First-principles data

When a neutral silicon-site vacancy (site 2 of 7) in SnGe4Si7 (P3m1) (36-atom cell, from the pure elements) is calculated with hybrid DFT (HSE06) (remark: doubtful: it includes the strain energy of another functional's geometry), the defect formation enthalpy ΔHf is 1.47 eV. When a neutral chromium-site vacancy in Ti2Cr2CN3 (R-3m) (32-atom cell, from the pure elements) is calculated with r2SCAN+rVV10, the defect formation enthalpy ΔHf is 2.43 eV.